Simulation summary

When NbRuFeIn (F-43m) (+3% biaxial strain in the (001) plane) is calculated with r2SCAN, the D_calc is 9.656 g/cc, the ⟨dNN⟩ is 2.732 Å, the minimum distance from In to its nearest neighbors is 2.732 Å, the longest In–X distance (X = first-shell neighbor) is 2.732 Å and the strain along the (001) plane normal is -2.291 %.

We ran rev-vdW-DF2 on trigonal H2Pb2O3 (P-3m1) and found that its D_calc is 7.412 g/cc, its ⟨dNN⟩ is 1.666 Å, its a-axis length is 3.798 Å, its cell length c is 8.326 Å and its average of the 6 shortest interatomic distances from the Pb site is 2.597 Å. When H2Pb2O3 (phase not stated) is measured, the density is 7.59 g/cm³.

We ran r2SCAN on monoclinic sodium chromium hafnium telluride NaCrHfTe4 (Cm) (AFM, alternating (110) planes) and found that its D_calc is 5.771 g/cc and its ⟨dNN⟩ is 2.857 Å.

When Fe4CoGa5 (P4/mmm) is calculated with PBEsol, the D_calc is 9.041 g/cc, the ⟨dNN⟩ is 2.468 Å, the a-axis length is 2.851 Å, the cell length c is 14.26 Å and the average of the 14 shortest interatomic distances from the Co site is 2.632 Å.

When hexagonal Sn (tin) (P63/mmc) is calculated with r2SCAN (remark: doubtful: two programs disagree under PBEsol), the D_calc is 5.577 g/cc. When Sn (white tin (β, body-centred tetragonal), I41/amd) is measured, the density is 7.3 g/cm³.

When monoclinic Pd-Cu-In compound Pd2Cu3In2 (C2/m) is calculated with PBEsol, the D_calc is 10.13 g/cc, the ⟨dNN⟩ is 2.686 Å, the a-axis length is 8.504 Å, the lattice parameter b is 3.904 Å, the cell length c is 6.339 Å and the angle between the a and c axes of the conventional cell is 99.38 degrees.

When tetragonal Ru-Cu-Al compound Ru4CuAl3 (P4/mmm) is calculated with PBEsol, the D_calc is 8.764 g/cc, the ⟨dNN⟩ is 2.563 Å, the a-axis length is 4.186 Å, the cell length c is 5.935 Å and the average of the 8 shortest interatomic distances from the Cu site is 2.560 Å.

We ran PBEsol on tetragonal iron indium oxide Fe2InO (I41/amd) (remark: not the ground state) and found that its D_calc is 6.593 g/cc, its ⟨dNN⟩ is 2.112 Å, its a-axis length is 4.649 Å, its cell length c is 11.31 Å and its average of the 20 shortest interatomic distances from the In site is 3.304 Å.

When orthorhombic Os-Tl compound OsTl2 (Fddd) is calculated with PBEsol, the D_calc is 14.04 g/cc, the ⟨dNN⟩ is 2.658 Å, the a-axis length is 7.442 Å, the lattice parameter b is 7.529 Å, the cell length c is 10.12 Å and the average of the 10 shortest interatomic distances from the Tl site is 3.316 Å.

We ran r2SCAN on tetragonal Ni-Fe compound Ni3Fe (I4/mmm) and found that its D_calc is 8.883 g/cc, its ⟨dNN⟩ is 2.483 Å, its a-axis length is 3.515 Å, its cell length c is 7.019 Å and its average of the 12 shortest interatomic distances from the Fe site is 2.484 Å.

When Hf5C4S (R-3m) is calculated with r2SCAN, the D_calc is 11.95 g/cc, the ⟨dNN⟩ is 2.312 Å, the a-axis length is 3.335 Å, the cell length c is 42.10 Å and the average of the 6 shortest interatomic distances from the S site is 2.677 Å.

We ran r2SCAN on monoclinic Nb-W compound Nb4W5 (C2/m) and found that its D_calc is 14.23 g/cc, its ⟨dNN⟩ is 2.757 Å, its a-axis length is 9.712 Å, its lattice parameter b is 4.550 Å, its cell length c is 8.359 Å and its angle between the a and c axes of the conventional cell is 125.4 degrees.